formula	system	theory	remark	E_TS relative to the separated reactants [eV]	ΔE‡ (from the adsorbed state) [eV]	E_TS(inhibited) − E_TS(uninhibited), each at its best site [eV]	ΔE, separated reactants → adsorbed products [eV]
a-HfO2 with 6.7 F/nm²	reaction MoO2Cl2 → MoO2Cl* + Cl* at a full inhibitor layer of (dimethylamino)trimethylsilane (bound by SiMe3(NMe2) + F* → C2H6N* + SiC3H9F; 2.5 per nm²), less one molecule per cell,, surface cell area 1.19 nm²	ωB97M-V//r2SCAN+rVV10	not checked against measurements; one patch of a glass that a learned potential made; the slab has a lower form	-0.62	0.73	0.33	-1.18